W₄TiSc (F4̄3m) was studied in r²SCAN, where its calculated bandgap energy equals 0.0 eV.

Within MS-B86bl, PdBr₄ (I4₁md) (remark: doubtful: it relaxed to a cell whose proportions differ from the given one's by over 8%) is found to have a mean atomic volume of 30 A^3/atom.

Within PBEsol, AgCuSrBa (F4̄3m) is found to have a mean atomic volume of 29 A^3/atom.

Within PBEsol+DMFT, MoW₄Ta (P3̄m1) is found to have a maximum dynamically screened moment of a d shell in the paramagnetic state of 0.000 μB, a largest equal-time local magnetic moment of any d shell of 1.716 μB and a quasiparticle mass renormalization of 1.017.

Within PET-MAD-S 1.6 (machine-learned potential), AgAl3Bi2Te2 (P-4m2) is found to have a stiffness matrix element C44 of 25.90 GPa, an isotropic Poisson ratio (VRH) of 0.306, an aggregate compressional wave velocity VP of 3.545 km/s, a transverse elastic wave velocity in the polycrystal of 1.872 km/s and a ΘD (elastic) of 197.1 K.

PbGaIO₆ (P312) (+1% biaxial strain parallel to (0001)) was studied in r²SCAN, where its out-of-plane strain ε⊥ for the (0001) orientation equals -1.012 %.

Ga4AsBi3 (I-42m) (on the lattice of Ga4AsSb3) was studied in r2SCAN-L, where its calculated bandgap energy equals 0.0 eV.

Within rVV10, Fe2Ga2S5 (P-3m1) (remark: not the ground state; doubtful) is found to have a N(E) within ~0.2 eV of EF of 0.840 states/eV per atom.

Within r²SCAN, Zn₂AgAu₂Sr (C2/m) is found to have a calculated bandgap energy of 0.0 eV.

orthorhombic CuSrO₂ (at 7.5 GPa) was studied in r²SCAN, where its lowest zone-center optical phonon frequency (negative if imaginary) equals 71.80 1/cm.

B20 NiSi (P213) (+1.2% uniaxial strain along [111]) was studied in PET-OMat-S (machine-learned potential), where its E_strained − E_unstrained equals 0.669 meV atom⁻¹ and its uniaxial tensile stress (negative in compression) equals 1.591 GPa.

Within LDA, ordered In₀.₂Sc₀.₂Al₀.₆N (R3m) (under uniaxial strain of -2.4% in the [0001] direction) is found to have a mean atomic volume of 12 A^3/atom.